DFT results

r²SCAN gives the (010) facet of ordered MoSi0.5Ge1.5 [Cm, monoclinic] (film thickness 4.9 Å) a WF of 4.75 eV.

LDA gives the (110) facet of RbNa2Bi [Fm-3m, cubic] (film thickness 14.1 Å) a WF of 2.75 eV.

TM predicts that the (100) surface of MgIrGe [P4/nmm] (6.1 Å film) has a WF of 4.33 eV.

vdW-DF3-opt2 predicts that the (100) facet of Ru6Pt [C2/m, monoclinic] (film thickness 13.3 Å) has a WF of 4.97 eV.

HSEsol predicts that a (111)-oriented film of YbTl3 (≈8 Å thick, Tl → Pb substitution at the outermost Tl sites) (remark: doubtful) has a WF of 3.85 eV.

PBEsol predicts that the (001) facet of LaFeAl4 [Pmma, orthorhombic] (film thickness 13.8 Å) has a WF of 3.14 eV.

TASK predicts that the (100) facet of HfPt2Si2 [I4/mmm, tetragonal] (film thickness 7.9 Å) has a WF of 4.54 eV.

PBEsol gives a (0001) film of Sc3Zr (about 8 Å thick) a WF of 3.84 eV.

HSE06 predicts that the (10-10) facet of YPtSn [P-62m, hexagonal] (film thickness 6.4 Å) has a WF of 3.31 eV.

r²SCAN gives a (110)-oriented film of NbAu2Ag (≈8 Å thick, Ag → Li substitution at the outermost Ag sites) a WF of 4.17 eV.

HSE06 gives the (001) surface of PdNi4S8 [F-43m] (14.2 Å film) a WF of 5.69 eV.

HSE06 gives the (110) surface of Hf5Co4Zn [P4/mmm] (6.7 Å film) (remark: doubtful) a WF of 4.13 eV.